Calculated properties

We ran RPBE//rev-vdW-DF2 on O abstraction from HCOOH* forming CHOH* and O* on Ir(111) functionalized with 1.9 acac per nm² (1.61 nm² cell, acac: acetylacetonate) (remark: not checked against measurements) and found that its reaction energy with each species adsorbed separately is 0.31 eV. We ran r2SCAN+rVV10 on the reaction SiH4(g) + H* → SiH3* + H2(g) (exchange with a surface group; the molecule's Si atom gives one of its own H atoms to the leaving group, and takes the surface's) at a surface Si atom on H-covered 4H-SiC(0001) (0.98 nm² cell) (remark: not checked against measurements; the path's product lies well above the lowest) and found that its energy change on going from the separated reactants to the separated products is 1.84 eV, its energy of the adsorbed products relative to the separated reactants, before desorption is 1.81 eV and its energy cost of desorbing the gaseous product from the surface is 0.03 eV.